Calculated properties

DFT (PBEsol) gives CdAgCl3 [P-31m] (on the lattice of MgAgCl3) (remark: without LO-TO splitting) a top optical phonon of 265 cm⁻¹.
PET-OMat-S (machine-learned potential) predicts that Ca2BaSeO6 [R-3] ((0001) plane strained biaxially by +2%, remaining dimensions unchanged) (remark: without LO-TO splitting) has a top optical phonon of 603 cm⁻¹.
PET-OMAD-S (machine-learned potential) predicts that In3Ni3Rh3ScY2 [Imm2] (+0.5% (010) biaxial strain) (remark: without LO-TO splitting) has a top optical phonon of 233 cm⁻¹.
WC predicts that MgIn2Se4 [I-42m] (+0.8% biaxial strain in the (110) plane) (remark: without LO-TO splitting) has a top optical phonon of 282 cm⁻¹.